sapphire (aluminum oxide), Mg$_{\mathrm{Al}}$-H$_{\mathrm{i}}$ complex, net magnetization 1 μB (q = -1), 0 μB (q = -2), metastable geometry for q = -1 by HSE06 (remark: one charge is never the lowest (negative U); the pair isn't bound at some charges; from an extrapolated curve; such barriers missed their lab check, and real ones can be far lower) -> hole capture barrier E$_b$ (classical, CCD, initial charge state q = -2) 1.13 eV